Simulation summary

With HSE06 on r²SCAN geometries, we obtain for a Zn atom (bonded to 4 O at 1.94 to 1.98 Å) in a-InZnO (In:Zn = 1:3) (defect-free, quenched sample 6) (remark: such values missed their lab check; a learned potential made the glass) a ⁶⁷Zn C_Q of 17.2 MHz. With LAK on r²SCAN geometries, we obtain for a Zn atom (with a share of the trapped electrons; neighbours O at 1.96, 2.00 and 2.09 Å; nearest metal Ga at 2.45 Å; 3.05 Å from the defect) at interstitial H (charge -1; as a hydroxyl; nearest metals Ga at 2.3 Å, Ga at 2.6 Å, Ga at 2.7 Å, Zn at 3.0 Å and Ga at 3.2 Å) in amorphous Ga-Zn oxide (Ga:Zn = 5:1) (remark: such values missed their lab check; a learned potential made the glass; metals trap two of the electrons; includes a lasting rearrangement of the glass) a ⁶⁷Zn C_Q of 20.3 MHz and an EFG tensor asymmetry of 0.64. Calculations on a Zn atom (bonded to 4 O at 1.95 to 2.09 Å) in a-GaZnO (Ga:Zn = 1:5) (defect-free, quenched sample 4) with r2SCAN (remark: such values missed their lab check; a learned potential made the glass; the sign means little, as η is near 1) yield a ⁶⁷Zn C_Q of 8.0 MHz and an EFG tensor asymmetry of 0.91. With HSE06 on r²SCAN geometries, we obtain for a Zn atom (bonded to 4 O at 1.92 to 2.08 Å) in amorphous oxide with a metal composition of In:Ga:Zn = 2:1:3 (defect-free, quenched sample 4) (remark: such values missed their lab check; a learned potential made the glass) a ⁶⁷Zn C_Q of 20.7 MHz. With HSE06 on r²SCAN geometries, we obtain for a Zn atom (bonded to 4 O; 3.88 Å from the defect) at an O vacancy holding one H (charge -1; as H on metal; the missing O was bonded to 1 In, 2 Ga and 1 Zn; nearest metals Ga at 1.6 Å, Ga at 1.6 Å, Zn at 2.1 Å, In at 2.1 Å and In at 3.7 Å) in amorphous In-Ga-Zn oxide (In:Ga:Zn = 2:1:1) (remark: such values missed their lab check; a learned potential made the glass; it may ionize in a larger cell; metals trap two of the electrons, and in HSE06 such forms are almost never as stable as charge +1) a ⁶⁷Zn C_Q of -21.0 MHz. Calculations on a Zn atom (bonded to 4 O at 1.90 to 2.10 Å) in a-InZnO (In:Zn = 1:5) (defect-free, quenched sample 6) with r2SCAN (remark: such values missed their lab check; a learned potential made the glass) yield a ⁶⁷Zn C_Q of -24.3 MHz and an EFG tensor asymmetry of 0.89. Calculations on a Zn atom (bonded to 4 O at 1.92 to 2.02 Å) in a-GaZnO (Ga:Zn = 1:2) (defect-free, quenched sample 6) with HSE06 on r²SCAN geometries (remark: such values missed their lab check; a learned potential made the glass) yield a ⁶⁷Zn C_Q of 18.1 MHz. Calculations on a Zn atom (bonded to 5 O; to 4 O without the defect; 2.81 Å from the defect) at interstitial H (charge -1; as H on metal; nearest metals Ga at 1.6 Å, Ga at 2.7 Å, Zn at 2.8 Å, Zn at 3.0 Å and Ga at 3.0 Å) in a-GaZnO (Ga:Zn = 2:1) with LAK on r²SCAN geometries (remark: such values missed their lab check; a learned potential made the glass; usually not the lowest form at this charge; includes a lasting rearrangement of the glass) yield a ⁶⁷Zn C_Q of 27.7 MHz. With HSE06 on r²SCAN geometries, we obtain for a Zn atom (bonded to 4 O; to 5 O without the defect; 3.47 Å from the defect) at interstitial H (charge -1; as a hydroxyl; nearest metals Zn at 2.3 Å, Zn at 2.4 Å, In at 2.8 Å, Zn at 3.0 Å and In at 3.0 Å) in a-InZnO (In:Zn = 1:2) (remark: such values missed their lab check; a learned potential made the glass; it may ionize in a larger cell; metals trap two of the electrons, and in HSE06 such forms are almost never as stable as charge +1; the sign means little, as η is near 1) a ⁶⁷Zn C_Q of 21.3 MHz. Calculations on a Zn atom (bonded to 4 O at 1.90 to 2.06 Å) (the 2nd highest in coupling of 3 such) in a-InZnO (In:Zn = 1:1) (defect-free, quenched sample 6) with r2SCAN (remark: such values missed their lab check; a learned potential made the glass) yield a ⁶⁷Zn C_Q of 26.1 MHz and an EFG tensor asymmetry of 0.36. Calculations on a Zn atom (bonded to 4 O; 3.43 Å from the defect) at an O vacancy holding one H (charge +1; as H on metal; the missing O was bonded to 2 Ga and 1 Zn; nearest metals Ga at 1.8 Å, Ga at 1.9 Å, Zn at 2.6 Å, Zn at 2.9 Å and Ga at 3.3 Å) in a-GaZnO (Ga:Zn = 1:1) with HSE06 on r²SCAN geometries (remark: such values missed their lab check; a learned potential made the glass) yield a ⁶⁷Zn C_Q of -30.2 MHz. Calculations on a Zn atom (bonded to 4 O; 3.88 Å from the defect) at interstitial H (charge -1; as a hydroxyl; nearest metals Zn at 2.6 Å, Zn at 2.7 Å, In at 2.7 Å, Ga at 3.0 Å and Zn at 3.2 Å) in amorphous oxide with a metal composition of In:Ga:Zn = 2:1:2 with LAK on r²SCAN geometries (remark: such values missed their lab check; a learned potential made the glass; it may ionize in a larger cell; metals trap two of the electrons, and in HSE06 such forms are almost never as stable as charge +1; includes a lasting rearrangement of the glass) yield a ⁶⁷Zn C_Q of 34.9 MHz. Calculations on a Zn atom (bonded to 4 O; 3.99 Å from the defect) at an O vacancy holding one H (charge +1; as H on metal; the missing O was bonded to 1 In and 2 Ga; nearest metals Ga at 2.0 Å, In at 2.1 Å, Ga at 2.2 Å, Ga at 3.1 Å and In at 3.6 Å) in amorphous oxide with a metal composition of In:Ga:Zn = 1:4:1 with r2SCAN (remark: such values missed their lab check; a learned potential made the glass) yield a ⁶⁷Zn C_Q of 18.2 MHz and an EFG tensor asymmetry of 0.39. With HSE06 on r²SCAN geometries, we obtain for a Zn atom (bonded to 4 O; 3.10 Å from the defect) at an O vacancy holding two H (charge +2; as one H on metal and a hydroxyl; the missing O was bonded to 2 In, 1 Ga and 1 Zn; nearest metals Zn at 2.0 Å, In at 2.2 Å, In at 2.3 Å, Ga at 2.5 Å and In at 3.4 Å) in amorphous oxide with a metal composition of In:Ga:Zn = 1:2:1 (remark: such values missed their lab check; a learned potential made the glass) a ⁶⁷Zn C_Q of 33.2 MHz. Calculations on a Zn atom (bonded to 4 O; 2.83 Å from the defect) at an O vacancy (charge +2; the missing O was bonded to 3 In; nearest metals In at 2.4 Å, In at 2.5 Å, Zn at 2.8 Å, In at 3.2 Å and In at 3.4 Å) in a-InZnO (In:Zn = 2:1) with r2SCAN (remark: such values missed their lab check; a learned potential made the glass) yield a ⁶⁷Zn C_Q of -15.1 MHz and an EFG tensor asymmetry of 0.24. Calculations on a Zn atom (bonded to 4 O; 3.06 Å from the defect) at an O vacancy (charge +2; the missing O was bonded to 2 In and 2 Zn; nearest metals Zn at 2.1 Å, In at 2.2 Å, In at 2.4 Å, Zn at 3.1 Å and In at 3.8 Å) in amorphous oxide with a metal composition of In:Ga:Zn = 3:1:1 with LAK on r²SCAN geometries (remark: such values missed their lab check; a learned potential made the glass) yield a ⁶⁷Zn C_Q of -18.9 MHz.